Simulation summary

| Crystal | Space group | Case | Theory | Average volume per atom [A^3/atom] |
|---|---|---|---|---|
| B1 Hf5 N4 | I4/m | under 1.5 GPa pressure | r²SCAN+rVV10+SOC | 11.9 |